According to r2SCAN on r2SCAN+rVV10 geometries, a Cl atom (in Cl3H2HfO3Sn; bonded to Hf; accepting an H bond from O; one of 3 alike) of the adsorbed product of the step Sn-O-H* + HfCl4 → Sn-O-HfCl3* + HCl (earlier: SnCl4 binds at O-H and loses Cl as HCl, then H2O replaces the grafted group's Cl with OH, releasing HCl (three times)) on (101) face of alpha-cristobalite SiO2 carrying 4.9 hydroxyls per square nanometre as single silanols (coverage 0.61 per nm²) (remark: the product may have lower forms) has a ground-state QTAIM charge of Cl of -0.66 e, a Bader atomic charge q(Cl) in the core-hole final state, hole charge counted of 0.08 e, a Bader electrons gained by the adsorbate upon core-hole creation (overestimates the charge transfer) of 0.08 and a CLS_max − CLS_min for Cl 2p3/2 over like atoms (initial state) of 0.24 eV.
According to r2SCAN on r2SCAN+rVV10 geometries, a Cl atom (bonded to Ti, and to 3 Ru of the surface) of intact adsorbed TiCl4 on (2×2)-O_hcp/Ru(0001) at θ_O = 0.25 (coverage 0.99 per nm²) (remark: partly dissociated, with a bond stretched by over 18%; at best metastable, as a reacted form is lower; a bond of the surface opens) has a ground-state QTAIM charge of Cl of -0.51 e, a Bader atomic charge q(Cl) in the core-hole final state, hole charge counted of -0.04 e and a Bader electrons gained by the adsorbate upon core-hole creation (overestimates the charge transfer) of 0.64.
According to r2SCAN on r2SCAN+rVV10 geometries, a Cl atom (in Cl2HSi; bonded to Si; accepting an H bond from O; one of 2 alike) of the adsorbed product of the step O-H* + SiHCl3 → O-SiHCl2* + HCl on hydroxylated α-Al2O3(0001), with 15.3 bridging OH per nm² (coverage 0.73 per nm²) (remark: the product may have lower forms) has a ground-state QTAIM charge of Cl of -0.77 e, a Bader atomic charge q(Cl) in the core-hole final state, hole charge counted of 0.01 e and a Bader electrons gained by the adsorbate upon core-hole creation (overestimates the charge transfer) of 0.14.